DFT results

According to r2SCAN, 119Sn Mössbauer spectroscopy of orthorhombic Y2RhSn4 (Amm2) has a mean IS (vs. CaSnO3 or SnO2) of 1.96 mm/s.